crystal	system	theory	monoclinic angle β [°]	V per cation [Å^3]
monoclinic (P21/c) HfO2 with Sr on 6.25% of the cation sites and Nb on 12.5% of the cation sites	stress-free, one quasi-random Hf26Nb4Sr2O64 cell	r2SCAN+rVV10	99.0	34.54